First-principles data

Compound & Symmetry & System & Theory & Remark & Result \\
\hline
orthorhombic LaAsTe & Pnma, no. 62 & (101) surface & r2SCAN+rVV10 & - & surface energy per unit area 0.84 J m⁻² \\
tetragonal CuAgI$_{2}$ & I$\bar{4}$2d, no. 122 & (114) surface & r2SCAN+rVV10 & perhaps lowered by a distortion & surface energy per unit area 0.25 J m⁻² \\
tetragonal PdW$_{2}$Ta & P4/mmm, no. 123 & - & DFT-r2SCAN & - & bulk elastic modulus 265 GPa \\
half-Heusler MgCuSb & F-43m & (110) surface & DFT-r2SCAN & - & adsorption energy of the undissociated H$_{2}$O molecule with the r²SCAN meta-GGA -0.90 eV \\
Ca2Th3Ge3 & P63/mcm & (10-12) surface & DFT-PBEsol & - & electron work function 3.13 eV \\
Sr5(PO4)3Cl & P63/m & (11-20) surface & DFT-r2SCAN & - & surface energy per unit area 0.81 J m⁻² \\
triclinic Pt$_{5}$Fe$_{4}$B & P1, no. 1 & - & DFT-r2SCAN & - & highest magnetic moment on any atom 3.30 μ_B; saturation magnetisation μ_0M_s 1.15 T; absolute DOS spin polarization at E$_{F}$ 46 %; min(E$_{non}$-FM) − E$_{FM}$ 28.1 meV per magnetic atom \\
tetragonal Sr$_{5}$CsN$_{10}$ & P4/mmm, no. 123 & - & r2SCAN+rVV10 & - & total magnetic moment per atom 0.07 μ_B/atom \\
FeB-type HfSi & - & (210) surface & the study of adsorption in HSE06 (starting from r2SCAN's structures) & - & E$_{ads}$(H) from HSE06 -0.16 eV; OH adsorption energy (HSE06) -1.10 eV; HSE06 adsorption energy difference E$_{ads}$(H) − E$_{ads}$(OH) 0.95 eV \\
monoclinic Nb$_{6}$O & C2/m, no. 12 & (20$\bar{1}$) surface & DFT-r2SCAN & - & surface energy per unit area 2.33 J m⁻² \\
orthorhombic SnNa$_{2}$GeP$_{2}$ & Pmc2$_{1}$, no. 26 & - & r2SCAN+rVV10 & - & shear modulus of elasticity 27 GPa; Young modulus 65 GPa \\
rhombohedral Nb$_{3}$BiLi$_{3}$Na$_{9}$O$_{16}$ & R3m, no. 160 & - & DFT-HSE06 & - & calculated direct band gap 3.88 eV \\